[r2SCAN] F2Na2S2Sn (space group R-3m): mean atomic volume = 19.5 Å3/atom
[PBEsol] Be15FePd2 (space group P3m1): mean atomic volume = 8.5 Å3/atom
[linear response in r²SCAN] ZrNb7 (space group Im-3m): total EPC strength = 1.90
[r2SCAN] BeO2Pd (space group P4_2/mmc): theoretical density = 6.44 g/cc, ΔE vs. competing phases = 86 meV/atom, E_coh per atom = 5.09 eV/atom, density of states at the Fermi level = 0.02 per eV per atom
[PBEsol] Li2LaScCd2Sb2As2 (space group P-3m1): modulus of elasticity in shear = 31 GPa, Young's modulus E = 80 GPa
[r²SCAN, from the optical spectrum] Ag4MgNiSr6 (space group Amm2): free-carrier plasma energy = 3.37 eV
[r2SCAN] CaHgO6Ti2 (space group R3): compression modulus = 154 GPa
[r2SCAN] chalcopyrite AlGaN2: ΔH_f = -1.13 eV/atom